According to B3LYP-D4/C-PCM with no outer waters, the neutral complex [AuCl3(H2O)] in water (square planar, singlet) has a shortest bond distance d(Au–Cl) of 2.274 Å, a longest Au–Cl bond length of 2.325 Å and an Au–OH2 bond length of 2.101 Å.